DFT results

TaW (Fd-3m) by v2-sregTM -> DOS within ~0.2 eV of E$_F$ 0.735 states/eV per atom, average v$_F$ 6.580 10⁵ m/s
hexagonal niobium disilicide by GGA-PBEsol -> DOS within ~0.2 eV of E$_F$ 0.394 states/eV per atom
monoclinic TaPt$_2$SSe$_5$ (Cm, No. 8) by r²SCAN+D3(BJ) -> DOS within ~0.2 eV of E$_F$ 0.427 states/eV per atom
Cr3Rh4 (I4/mmm), (100) surface, 3.9 Å film by GGA-PBEsol -> DOS within ~0.2 eV of E$_F$ 1.549 states/eV per atom
tetragonal antiperovskite Cr$_3$NAs, (100) slab, 10.5 Å slab by GGA-PBEsol (remark: doubtful: the cells may be in different spin or electronic states, so their differences needn't come from the stated change) -> DOS within ~0.2 eV of E$_F$ 0.729 states/eV per atom, spin polarisation in the vicinity of the Fermi level 11.97 %, maximum local spin moment 1.916 Bohr magnetons
Zr3Ga7 (C2/m) by r²SCAN -> DOS within ~0.2 eV of E$_F$ 0.356 states/eV per atom
Fe2Al (I4/mmm), (101) surface, 13.6 Å film by N12 -> DOS within ~0.2 eV of E$_F$ 0.786 states/eV per atom, spin polarisation in the vicinity of the Fermi level -33.17 %, maximum local spin moment 2.500 Bohr magnetons
monoclinic InGeTe$_3$ (P2$_1$/m, No. 11), (010) slab, 6.4 Å slab by r²SCAN+D3(BJ)+SOC (remark: doubtful) -> DOS within ~0.2 eV of E$_F$ 0.485 states/eV per atom
orthorhombic Ti$_3$Ge (Cmcm, No. 63), (001) slab, 9.1 Å slab by HSE -> DOS within ~0.2 eV of E$_F$ 0.824 states/eV per atom
AgBrCl (Cm), sheet, 2 layers by r²SCAN+D3(BJ) -> DOS within ~0.2 eV of E$_F$ 0.700 states/eV per atom
hexagonal Zr$_4$InGeN$_2$ (P$\bar{6}$m2, No. 187), (11$\bar{2}$0) slab, 8.1 Å slab by HISS -> DOS within ~0.2 eV of E$_F$ 0.374 states/eV per atom
RuCuZn2, (110) film, about 8 Å thick, with Ni for the outermost Cu by r²SCAN -> DOS within ~0.2 eV of E$_F$ 0.882 states/eV per atom